Computed values

A Cl_Te center in Sc7Te in Cmcm (1 out of 4) was studied in r2SCAN, where its substitution energy equals 0.3 eV.
S substituting for P in In4N2PAs in P-42m (1 in 4) was studied in r2SCAN, where its substitution energy equals -1.2 eV.
Within PBEsol, a Nb_Al center in Al2Ru in I4/mmm (1 out of 18) (remark: doubtful) is found to have a substitution energy of 1.7 eV.
Within PBEsol+D3, a Br_Te center (site 2 of 5) in Sb4STe5 in Pm (1 out of 20) (remark: doubtful: it includes the strain energy of another functional's geometry) is found to have a substitution energy of -0.6 eV.